Simulation summary

Q: What does rSCAN give for Ga1 O6 Sc1 W1 [P-31c] (remark: doubtful)?
A: The electron band mass is 1.00 m0.

Task: estimate the rVV10 result for C20H16Br2 [P-1] (at 3 gigapascals).
Answer: electron band mass 1.25 m0

Q: What does r²SCAN+D3(BJ) give for C2 F6 Hg2 O6 S2 [P-1] (remark: doubtful)?
A: The electron band mass is 7.11 m0.

Q: What does HSE06+D3 give for TeSO4 [C2/c] (at 4 GPa)?
A: The electron band mass is 1.25 m0.

Task: estimate the GGA-PBEsol result for potassium hexabromostannate(IV) [I4/m] (in the K2GeBr6 lattice).
Answer: electron band mass 0.40 m0

Task: estimate the LAK result for O9 Pb3 Sn2 Zr1 [Cm] (remark: doubtful).
Answer: electron band mass 0.40 m0

Q: What does vdW-DF-cx give for S4 Se4 Ti1 Zr3 [P3m1] (remark: doubtful: the gap is so narrow that the bands may be inverted)?
A: The electron band mass is 0.54 m0.

Task: estimate the HSE06 result for Ba2 H3 N3 Sr4 [C2/m] (+1.5% biaxial strain parallel to (010)).
Answer: electron band mass 0.60 m0